Compound, Symmetry, Case, Theory, Computed energy gap [eV]
NbZrO4, P-4m2, "-1.5% biaxial strain in the (110) plane, other dimensions held", LAK, 0.00
trigonal Ge₂SbScTe₅, "P3m1, No. 156", cell parameters taken from Ge₂SbAlTe₅, HSEsol, 0.61
tetragonal TaSbO₅, "I4mm, No. 107", -, PBE0, 4.25
orthorhombic KBSi₂O₆, "P2₁2₁2₁, No. 19", under uniaxial strain of +3% in the [001] direction, HSE06@PBE, 7.29
rhombohedral NbTaLi₂O₆, "R-3, No. 148", under uniaxial strain of +3% in the [11-20] direction, HSE06@PBE, 4.75
orthorhombic VTa₃C₄, "Pmmm, No. 47", -, revTPSS, 0.00
hexagonal FeNaN, "P6₃mc, No. 186", "under biaxial strain of +1% in the (10-10) plane, other dimensions fixed", PBEsol, 0.28
rhombohedral GaAlIn₂O₆, "R3, No. 146", +1.6% (0001) biaxial strain, PBEsol, 1.85
GeBi₂Te₄, -, "two-dimensional (2D) nanosheet, biaxially strained in plane by -0.8%", optB88-vdW, 0.53
SnPbCl₄, -, "two-dimensional (2D) nanosheet, cell parameters taken from PbSnBr₄", PBEsol, 2.36
cubic perovskite PbCsBr₃, -, -, GW (G0W0 from PBE), 2.42
tetragonal HgMn₂Te₃, "I-4m2, No. 119", alternating spin-up and spin-down (110) planes, PBE, 0.77
WMoO6, Pm, -, HSE06, 2.56
cubic perovskite RbGeI₃, -, cell parameters taken from CsGeI₃, WC, 0.34
monoclinic SbAs₇, "Pm, No. 6", +1.5% (100) biaxial strain, LDA, 0.00
tetragonal PbZrBa₂O₆, "P4/mmm, No. 123", under uniaxial strain of -1.5% in the [001] direction, PBE, 0.82